Formula  Case  Theory  q_B(reacting Ti, TS) from Bader charge analysis [e]  q_B(reacting N, TS) from Bader charge analysis [e]  q_B(reacting O, TS) from Bader charge analysis [e]  q_B(reacting H, TS) from Bader charge analysis [e]
clean TiN (100) facet  reaction EtOH → OEt* + H* (by O-H scission, with the H going to the surface's N; EtOH = ethanol), 1.16 nm² cell  r2SCAN+rVV10  1.94  -1.78  -1.20  0.52